Computed values

HgCdO2 (C2/m) was studied in r2SCAN+rVV10, where its compression modulus equals 69 GPa.

MgGaAl (Pnma, orthorhombic) was studied in r2SCAN meta-GGA, where its compression modulus equals 67 GPa.